First-principles data

Formula; Space group; Case; measured; Functional; Remark; Result
ZnGa2GeN4; Pmn21; -; -; DD-r2SCANH with spin-orbit coupling; -; bandgap difference (lowest direct − fundamental, DD-r2SCANH) 0.00 eV
chalcopyrite ZnSiP2; I-42d; (110) surface, atoms: as cut; -; r2SCAN+rVV10; -; "E_vac − E_VBM (semilocal DFT) 5.55 eV; EA (semi-local DFT) 4.05 eV"
HoGa3; P63/mmc; -; -; r²SCAN; -; minimum anti-site pair energy 2.53 eV
monoclinic Ag16 As1 In15 S16 Se16; C2; (201) face; -; r²SCAN; -; surface energy per unit area 0.37 J m-2
tetragonal Al6 Pd1 Sr1; P4/mmm; (001) face; -; r²SCAN; on (001), next to Al and Sr; "activation barrier Ea for dissociative adsorption of H2(g) calculated with the r2SCAN functional 0.11 eV; activation barrier Ea for H2(ads) dissociation calculated with the r2SCAN functional 0.17 eV; r²SCAN transition state energy for dissociative chemisorption of H2 0.11 eV"
trigonal Bi2 O6 Sr1; P-31m; -; optical gap 2.0 eV (diffuse reflectance); DD-r2SCANH with spin-orbit coupling; -; calculated Eg 3.76 eV
rhombohedral Ni4 O8 Sr1; R-3m; -; -; r2SCAN+U+rVV10; -; "largest atomic magnetic moment 1.68 μB; saturation magnetization 0.00 T; energy advantage of parallel spin alignment over the best alternative arrangement -3 meV per magnetic atom"
orthorhombic Al6 Fe5 Mn1; Cmmm; (010) face; -; r²SCAN; -; surface energy per unit area 1.94 J m-2
tetragonal Ag1 Cu1 Pr2; P4/mmm; (103) face; -; r²SCAN; -; workfunction 2.98 eV
Sc6Zr2N; C2/c; -; -; r²SCAN; -; "ρ_calc 3.97 g/cm^3; energy relative to the most stable decomposition products 57 meV per atom; cohesive energy 4.92 eV atom⁻¹; Fermi-level density of states 0.73 per eV per atom"
triclinic antimony(III) azide (Sb(N3)3); P-1; start: r²SCAN; -; G0W0 from r2SCAN; -; "smallest direct quasiparticle gap from G0W0 on top of r2SCAN 4.36 eV; r2SCAN-based G0W0 direct–fundamental gap difference 0.03 eV"
SmTiO3Cl; C2/m; -; -; the study of doping limits (r2SCAN, against HSE06's band edges); -; p-type doping limit above the VBM 1.94 eV
triclinic magnesium disulfate (MgS2O7); P-1; -; -; r2SCAN+rVV10; -; calculated smallest valence-to-conduction band separation at the same k-point 6.64 eV
cubic Ga1 Nb1 Os2; Fm-3m; (331) face; -; r²SCAN; -; surface energy per unit area 2.88 J m-2
triclinic hafnium titanate (HfTiO4); P-1; -; -; an optimally tuned hybrid (PBE-based); -; "optimally tuned short-range exact-exchange fraction 23.2 %; spread of the WF selected for tuning 1.08 Å²"
rocksalt scandium monoselenide; -; -; -; GGA-PBEsol; -; "average surface energy γ_avg of the Wulff particle 0.456 J m-2; fraction of the Wulff shape covered by the predominant {hkl} family 100 %; flatness of the crystal's equilibrium form 1; elongation ratio of the Wulff shape 1; E_f of a 5 nm nanoparticle -1.596 eV atom⁻¹"
Li2AgIn2; R-3m; -; -; r²SCAN; -; ΔHf -0.28 eV atom⁻¹
trigonal Ir2 La6 Pt1; P-31m; (2-1-12) face; -; GGA-PBEsol; -; workfunction 2.90 eV
tetragonal Hg1 Mg1 P4 Sn2; I-4; -; -; evGW0; -; calculated Eg 1.38 eV
rhombohedral B6 Cd1 O18 Sn1 Sr6; R-3; -; -; HSE; -; "calculated smallest valence-to-conduction band separation at the same k-point 5.70 eV; calculated band gap in the presence of spin-orbit coupling 5.58 eV"
LiNbO3-type lithium metatantalate; -; -; -; PBEsol-1/2; -; difference between the minimum direct gap and the fundamental gap in PBEsol-1/2 0.02 eV
orthorhombic Au3 Bi1 Ca4; Pmm2; -; -; r2SCAN+rVV10; -; volume 26.6 Å³ per atom
monoclinic Cl2 F1 Tb1; C2/c; (100) face; -; band alignment (HSE06, as a correction to r2SCAN+rVV10); 4f levels left out; "lower of the HSE06 electron and hole injection barriers from GaAs 1.22 eV; HSE06 hole injection barrier from GaAs at the lowest-energy surface 3.61 eV; E_CBM − E_CBM(GaAs) for the most stable facet in HSE06 1.22 eV"
triclinic Ir1 Nb15 S32; P1; -; -; r²SCAN; the magnetic order is undecided; magnetic moment per atom 0.00 μB/atom